Calculated properties

- NbCrSi (10-10) (space group P-62m), film thickness 11.4 Å: HSEsol theoretical band gap 0.00 eV
- Zr2TaFe, (110) film, about 9 Å thick: HSEsol theoretical band gap 0.00 eV
- D019 Co3Pt (0001), film thickness 6.1 Å: HSEsol theoretical band gap 0.00 eV
- LuB2C (100) (space group Pbam), film thickness 13.3 Å: HSE06 theoretical band gap 0.00 eV